Calculated properties

Within r²SCANh+SOC, Cu2Sc2STe3 in No. 5 (+1.5% biaxial strain in the (100) plane) is found to have a calculated band gap of 0.41 eV.